Simulation summary

| crystal | case | method | remark | result |
|---|---|---|---|---|
| gas-phase reaction MoCl5(hmds) → MoCl5 + hmds | hmds: bis(trimethylsilyl)amido | ωB97M(2)//PBE0-D3(BJ) | not checked against measurements; far from the other functionals | bond-breaking enthalpy at 298 K 180.5 kJ/mol |
| gas-phase reaction ZrCl3(NEtMe) → ZrCl3 + NEtMe | - | r²SCAN-D4//PBE0-D3(BJ) | not checked against measurements | bond-breaking enthalpy at 298 K 359.7 kJ/mol |
| gas-phase reaction InCl2(NSi2H6) → InCl2 + NSi2H6 | NSi2H6: disilylamido | ωB97M(2)//PBE0-D3(BJ) | not checked against measurements | bond-breaking enthalpy at 298 K 325.4 kJ/mol |
| gas-phase reaction Sn(NH2)2(NMe2)2 → Sn(NH2)2(NMe2) + NMe2 | - | ωB97M(2)//PBE0-D3(BJ) | not checked against measurements | bond-breaking enthalpy at 298 K 251.2 kJ/mol |
| gas-phase reaction Cr(mmp)3 → Cr(mmp)2 + mmp | mmp: 1-methoxy-2-methyl-2-propoxo | PBE0-D3(BJ) | not checked against measurements | bond-breaking enthalpy at 298 K 295.1 kJ/mol; reaction entropy at 298 K and 1 bar 243 J/(mol K) |
| the gas-phase reaction IrCp(CO)(py) → IrCp(CO) + pyridine | py: pyridine | r²SCAN-D4//PBE0-D3(BJ) | not checked against measurements; a ground state's spin is unsure | bond-breaking enthalpy at 298 K 175.1 kJ/mol |
| the gas-phase reaction ScCl2(OtBu) → ScCl2 + OtBu | - | r²SCAN-D4//PBE0-D3(BJ) | not checked against measurements | bond-breaking enthalpy at 298 K 483.5 kJ/mol |
| gas-phase reaction Ba(tfac)2 → Ba(tfac) + tfac | tfac: trifluoroacetylacetonato | ωB97M-V//PBE0-D3(BJ) | not checked against measurements | bond-breaking enthalpy at 298 K 496.0 kJ/mol; reaction Gibbs free energy at 298 K and 1 bar 442 kJ/mol; reaction Gibbs free energy at 500 K and 1 bar 400 kJ/mol; reaction Gibbs free energy at 700 K and 1 bar 358 kJ/mol |
| gas-phase reaction Fe(acac)2 → Fe(acac) + acac | acac: acetylacetonato | r²SCAN-D4//PBE0-D3(BJ) | not checked against measurements; a ground state's spin is unsure | bond-breaking enthalpy at 298 K 491.0 kJ/mol |
| gas-phase reaction In(OtBu) → In + OtBu | - | r²SCAN-D4//PBE0-D3(BJ) | not checked against measurements; spin-orbit coupling is treated only roughly | bond-breaking enthalpy at 298 K 329.2 kJ/mol |
| gas-phase reaction Sn(SH)4 → Sn(SH)3 + SH | - | PBE0-D3(BJ) | not checked against measurements | bond-breaking enthalpy at 298 K 277.3 kJ/mol; reaction entropy at 298 K and 1 bar 156 J/(mol K) |
| gas-phase reaction GeH2(NMe3) → GeH2 + NMe3 | - | CCSD(T)//PBE0-D3(BJ) | not checked against measurements | bond-breaking enthalpy at 298 K 121.2 kJ/mol |
| the gas-phase reaction AlBr3(NH3) → AlBr3 + NH3 | - | CCSD(T)//PBE0-D3(BJ) | - | bond-breaking enthalpy at 298 K 151.0 kJ/mol |
| gas-phase reaction Si(NMe2)(OiPr)3 → Si(NMe2)(OiPr)2 + OiPr | - | ωB97M(2)//PBE0-D3(BJ) | not checked against measurements | bond-breaking enthalpy at 298 K 525.5 kJ/mol |
| gas-phase reaction Zr(MeCp)2Me(OMe) → Zr(MeCp)Me(OMe) + MeCp | - | CCSD(T)//PBE0-D3(BJ) | not checked against measurements | bond-breaking enthalpy at 298 K 395.8 kJ/mol |
| gas-phase reaction BiCl2(SMe) → BiCl2 + SMe | - | CCSD(T)//PBE0-D3(BJ) | not checked against measurements | bond-breaking enthalpy at 298 K 215.3 kJ/mol |
| gas-phase reaction CuCl(NMe3) → CuCl + NMe3 | - | r²SCAN-D4//PBE0-D3(BJ) | this method missed its lab check | bond-breaking enthalpy at 298 K 199.2 kJ/mol |
| gas-phase reaction Sn(NMe2)2(OiPr)2 → Sn(NMe2)(OiPr)2 + NMe2 | - | r²SCAN-D4//PBE0-D3(BJ) | not checked against measurements | bond-breaking enthalpy at 298 K 190.5 kJ/mol |
| gas-phase reaction InMe2(hfac) → InMe2 + hfac | hfac: hexafluoroacetylacetonato | r²SCAN-D4//PBE0-D3(BJ) | not checked against measurements | bond-breaking enthalpy at 298 K 423.4 kJ/mol |
| the gas-phase reaction InBr3(NH2Me) → InBr3 + MeNH2 | - | CCSD(T)//PBE0-D3(BJ) | - | bond-breaking enthalpy at 298 K 130.6 kJ/mol |
| gas-phase reaction AlI → Al + I | - | r²SCAN-D4//PBE0-D3(BJ) | not checked against measurements | bond-breaking enthalpy at 298 K 352.1 kJ/mol |
| gas-phase reaction CuCp(PEt3) → CuCp + PEt3 | - | PBE0-D3(BJ) | this method missed its lab check | bond-breaking enthalpy at 298 K 233.5 kJ/mol; reaction entropy at 298 K and 1 bar 152 J/(mol K) |
| gas-phase reaction SbCl2(OiPr) → SbCl2 + OiPr | - | PBE0-D3(BJ) | not checked against measurements | bond-breaking enthalpy at 298 K 297.2 kJ/mol; reaction entropy at 298 K and 1 bar 187 J/(mol K) |
| gas-phase reaction Si(NC4H8)(OMe)3 → Si(OMe)3 + NC4H8 | NC4H8: pyrrolidino | ωB97M-V//PBE0-D3(BJ) | not checked against measurements | bond-breaking enthalpy at 298 K 430.5 kJ/mol; reaction Gibbs free energy at 298 K and 1 bar 373 kJ/mol; reaction Gibbs free energy at 500 K and 1 bar 332 kJ/mol; reaction Gibbs free energy at 700 K and 1 bar 291 kJ/mol |